crystal	space group	theory	ΔHf [eV per atom]
SnBi8Se	#79	r²SCAN+rVV10	-0.03